First-principles data

At the DFT-r2SCAN level, GdNi5H3 in P31m, No. 157 shows a volume of 10.0 Å³/atom.